First-principles data

* Cu3Au on amorphous HfO2: DFT-r2SCAN (remark: a learned potential made the glass) work function of the metal surface exposed by separating the interface 4.45 eV, work of adhesion Wad for rigid separation 1.02 J m-2
* InOBr/ZrSSe vdW heterojunction: HSE06 with r2SCAN's spin-orbit shift calculated band gap of ZrSSe 1.38 eV, calculated band gap of InOBr 3.65 eV
* CoAl(110) on LaAlO3(10−14) (rhombohedral perovskite structure): r2SCAN+rVV10 interface spacing 2.27 angstrom
* tetragonal CsAgO(100)/hexagonal GaN(10-10) junction, coincidence cell 2: r2SCAN+rVV10 with HSE06 band edges VBM of CsAgO relative to GaN 0.920 eV, CBM of CsAgO relative to GaN 0.454 eV
* R-3m SrSn2As2(0001) on Pm-3m YB6(111): r2SCAN+rVV10 ideal work of separation 0.599 J m-2, shortest nearest-neighbour distance across the interface 2.34 angstrom, contact potential difference -0.325 eV
* hexagonal TiB2(10-12) deposited on stannite-type Cu2CdGeTe4(001): r2SCAN+rVV10 with HSE06 band edges (remark: this method failed a lab check: a barrier's change between two metals on one substrate) Schottky barrier Φn 0.331 eV, Schottky barrier Φp 0.195 eV
* Im-3m Ta(110) on P42/nmc HfO2(101), fit 2: r2SCAN+rVV10 with HSE06 band edges (remark: this method failed a lab check: a barrier's change between two metals on one substrate) Schottky barrier Φn 1.95 eV, Schottky barrier Φp 4.36 eV
* Fm-3m TiN(100) on Fm-3m MgO(100): r2SCAN+rVV10 shortest nearest-neighbour distance across the interface 2.14 angstrom, dipole potential step across the interface 1.14 eV
* orthorhombic Ag2GeS3(010)/cubic Si(111) junction: r2SCAN+rVV10 with HSE06 band edges VBM of Ag2GeS3 relative to Si -0.0471 eV, CBM of Ag2GeS3 relative to Si 0.458 eV
* cubic ErSb(100) on top of tetragonal RuIn3(001): r2SCAN+rVV10 (remark: this method failed a lab check: work of separation) ideal work of separation 0.987 J m-2
* R3m GeTe(11-20) on Fddd Sc2S3(001): r2SCAN+rVV10 ideal work of separation 0.422 J m-2, shortest nearest-neighbour distance across the interface 2.46 angstrom, dipole potential step across the interface 0.0912 eV
* Ir(111)–single-layer MoSi2N4 interface: r2SCAN+rVV10 work of adhesion W_adh for rigid separation 0.500 J m-2, interface distance d 3.26 angstrom, work function Φ of the contact 5.59 eV, change in E_vac after adding the 2D layer -0.907 eV
* body-centered cubic Ta(110) on top of rhombohedral NaScO2(10-14): r2SCAN+rVV10 shortest nearest-neighbour distance across the interface 2.08 angstrom, dipole potential step across the interface 2.97 eV
* cubic ZnSe(100) on top of tetragonal Cu2ZnGeSe4(001): r2SCAN+rVV10 ideal work of separation 1.13 J m-2, shortest nearest-neighbour distance across the interface 2.37 angstrom, dipole potential step across the interface 0.608 eV
* tetragonal BaTiO3(110) on top of monoclinic Cu2SiSe3(010): r2SCAN+rVV10 ideal work of separation 1.41 J m-2, shortest nearest-neighbour distance across the interface 1.65 angstrom, dipole potential step across the interface -1.21 eV
* BaTiO3/KTaO3 on LaScO3(001): a dielectric-dependent hybrid+SOC VBM of BaTiO3 relative to KTaO3 0.289 eV, calculated band gap of BaTiO3 3.10 eV, calculated band gap of KTaO3 3.65 eV
* triclinic Mg2V2O7(001)/tetragonal CuGaS2(110) junction: r2SCAN+rVV10 with HSE06 band edges VBM of Mg2V2O7 relative to CuGaS2 -2.99 eV, CBM of Mg2V2O7 relative to CuGaS2 -0.951 eV
* tetragonal SrMoO4(001)/orthorhombic GdScO3(100) junction: r2SCAN+rVV10 with HSE06 band edges (remark: 4f levels left out) VBM of SrMoO4 relative to GdScO3 -1.47 eV, CBM of SrMoO4 relative to GdScO3 -2.57 eV
* amorphous Si0.9Dy0.1O1.95/4H-SiC gate stack: r2SCAN with hybrid band edges (remark: a learned potential made the glass; 4f levels left out) VBM of 4H-SiC relative to Si0.9Dy0.1O1.95 3.27 eV
* Im-3m Nb(100) on P-3m1 BaMg2Sb2(10-11), fit 3: r2SCAN+rVV10 (remark: this method failed a lab check: work of separation) ideal work of separation 1.58 J m-2
* hexagonal BaAgP(10-12)/monoclinic SrGa4O7(100) junction: r2SCAN+rVV10 with HSE06 band edges VBM of BaAgP relative to SrGa4O7 4.09 eV, CBM of BaAgP relative to SrGa4O7 0.446 eV
* Cd/InGaAs2(001): r2SCAN with HSE06 band edges (remark: this method failed a lab check: a barrier's change between two contacts on one III–V crystal; this method failed a lab check: a barrier's change between two nitrides or other such compounds on Si or Ge) Schottky barrier Φn 0.205 eV, Schottky barrier Φp 0.314 eV
* Fm-3m KCl(100) on Pa-3 ZnSe2(100): r2SCAN+rVV10 ideal work of separation 0.258 J m-2, shortest nearest-neighbour distance across the interface 3.28 angstrom, dipole potential step across the interface -0.547 eV
* loellingite FeAs2(010)/rhombohedral Ga2O3(0001) junction: r2SCAN+rVV10 with HSE06 band edges VBM of FeAs2 relative to Ga2O3 1.37 eV, CBM of FeAs2 relative to Ga2O3 -1.95 eV
* Y3InO6 (R-3, no. 148): DFT-r2SCAN work of adhesion Wad on Ag(001) (r2SCAN) 0.57 J m-2, γ_int with Ag(001) (r2SCAN) 1.76 J m-2, r2SCAN wetting ratio with Ag(001) 0.29
* Fm-3m NaI(100) on Pm-3m CsAu(110): r2SCAN+rVV10 with HSE06 band edges VBM of NaI relative to CsAu -2.22 eV, CBM of NaI relative to CsAu 1.18 eV
* Yb3Si5/CdZnTe2(110): r2SCAN with HSE06 band edges (remark: this method failed a lab check: a barrier's change between two contacts on one III–V crystal; this method failed a lab check: a barrier's change between two nitrides or other such compounds on Si or Ge) Schottky barrier Φn 0.275 eV, Schottky barrier Φp 1.20 eV
* NaCl-type TmN(100) on top of chalcopyrite AgInTe2(001): r2SCAN+rVV10 ideal work of separation 0.766 J m-2, shortest nearest-neighbour distance across the interface 2.17 angstrom, dipole potential step across the interface -2.52 eV
* tetragonal Ba3In2O6(001)/cubic BaSnO3(100) junction: r2SCAN+rVV10 with HSE06 band edges VBM of Ba3In2O6 relative to BaSnO3 0.805 eV, CBM of Ba3In2O6 relative to BaSnO3 0.337 eV
* tetragonal Dy2O2Te(102)/InSe(0001) [P-6m2] junction: r2SCAN+rVV10 with HSE06 band edges (remark: 4f levels left out) VBM of Dy2O2Te relative to InSe 1.32 eV, CBM of Dy2O2Te relative to InSe 1.88 eV
* P-3m1 ZrS2(0001) on Fm-3m NaF(100): r2SCAN+rVV10 ideal work of separation 0.239 J m-2, shortest nearest-neighbour distance across the interface 2.99 angstrom, dipole potential step across the interface -0.0325 eV
* P-6m2 WN(0001) on P63/mcm Ti5Si3(0001): r2SCAN+rVV10 ideal work of separation 5.98 J m-2, shortest nearest-neighbour distance across the interface 2.55 angstrom, contact potential difference 0.921 eV